Computed values

HISS run on GaCu₂LaGe(100) slab (P4/nmm), thickness t = 4.2 Å finished: density of electronic states g(E) within roughly 0.2 eV on either side of the Fermi level = 0.702 states/eV per atom
r2SCAN+rVV10 run on alpha-MoO₃ (Pnma) finished: calculated max. energy gap near EF = 2.317 eV, calculated E_LUMO − E_HOMO = 2.317 eV [expt.: optical gap = 3.1 eV (α, orthorhombic, powder, 298 K, approximate, UV-Vis diffuse reflectance)]
HSE06 run on In₄Se₃S, In-site Ga (GaIn) (site 1 of 4) in a sheet, 12.5% Ga doping finished: thickness between the outermost atoms = 5.319 angstrom, average distance from the impurity site to the 4 nearest atoms = 2.502 angstrom, ΔA_atom/A_atom = -1.683 %
PBEsol+D3(BJ) run on CaSrGe(100) slab (P4/nmm), thickness t = 7.3 Å finished: E_vac − EF = 2.90 eV
PBEsol run on AlZn₄Au₃Ca₂ (C222), Zn-site Cd (CdZn) (site 1 of 3), 1/12 substitution finished: density of electronic states g(E) within roughly 0.4 eV on either side of the Fermi level = 0.420 states/eV per atom
HSE06 run on CdS (R3m), (11-20) surface, 4.1 Å film finished: calculated smallest valence-to-conduction band gap at the same k-point = 3.186 eV [expt.: bulk CdS (greenockite, P63mc): band gap = 2.4 eV]
r2SCAN+SOC run on Mg₄CaBa₅(101) slab (P4/mmm), thickness t = 16.7 Å finished: E_vac − EF = 2.68 eV
mBEEF run on B20 NiSi, Si-site Ti (TiSi), 1/16 substitution (remark: doubtful: it includes the strain energy of another functional's geometry) finished: substitutional energy = -0.86 eV